When gaseous TaBr5 (name: tantalum pentabromide) is calculated with ωB97X-D3(BJ), the shortest distance from the central tantalum atom to a ligand bromine atom is 2.414 angstrom, the longest centre–ligand distance r_max(Ta–Br) is 2.459 angstrom, the narrowest Br–Ta–Br angle is 90 degrees and the largest Br–Ta–Br bond angle is 180 degrees.
When an O atom (bonded to 1 Si at 1.71 Å and 2 Hf at 2.07 to 2.16 Å; 3.0 Å from the defect's centre; 0.2 Å into the monoclinic HfO2 from the interface) at interstitial H (charge +1; 2.2 Å into the amorphous SiO2 from the interface) in a stack of m-HfO2(001) on a-SiO2 is calculated with HSE06 ΔSCF (remark: atoms' shifts narrowly missed their lab check; one small model of the interface; includes a wider rearrangement of the stack), the O 1s XPS peak shift on the binding-energy scale, measured from the mean position inside the defect-free monoclinic-phase HfO2 is 1.24 eV.
When an O atom (bonded to 2 In and 2 Zn; 3.47 Å from the defect) at an O vacancy holding two H (charge +2; as one H on metal and a hydroxyl; the missing O was bonded to 1 In, 1 Ga and 1 Zn; nearest metals Zn at 1.7 Å, Ga at 2.0 Å, In at 2.8 Å, Zn at 3.3 Å and Zn at 3.3 Å) in a-In–Ga–Zn–O with cation ratio In:Ga:Zn = 5:1:6 is calculated with LAK on r2SCAN geometries (remark: such values missed their lab check; a learned potential made the glass), the NQCC C_Q for ¹⁷O is 2.38 MHz.
When P42/nmc Al:HfO2 (6.25% Al on the cation sublattice, 1.56% compensating V_O on the O sublattice, dopants filling adjacent (010) cation planes in sequence, indexed in the polar-phase cell) (Hf30Al2O63 periodic cell, no epitaxial constraint, relaxed lattice) is calculated with r2SCAN+rVV10 (remark: the cell is held, and may deform if free), the effective frequency of the polar phonons is 208 1/cm.